Simulation summary

the dissociation of adsorbed SiH3SiH2 into adsorbed SiH3 and SiH2 on Ni/Si-terminated NiSi(010) (lattice parameters b < a < c) was studied in rev-vdW-DF2 (remark: further bonds break past the saddle), where its breaking Si–Si bond length in the transition state equals 3.32 angstrom, its absolute value of the transition-state imaginary frequency, frozen slab equals 113 1/cm, its q_ads(TS), net Bader charge equals -0.19 e and its ZPE correction to Ea,fwd equals -0.02 eV.

the reaction Si2H6* → 2 SiH3* on Co/Si-terminated CoSi(100) precovered with 2.6 acac per nm² (1.56 nm² cell, acac: acetylacetonate) was studied in rev-vdW-DF2 (remark: the barrier may be too high, as the path starts above the reactants' lowest state), where its breaking Si–Si bond length in the transition state equals 3.40 angstrom, its absolute value of the transition-state imaginary frequency, frozen slab equals 97 1/cm, its q_ads(TS), net Bader charge equals 0.12 e and its ZPE correction to Ea,fwd equals 0.02 eV.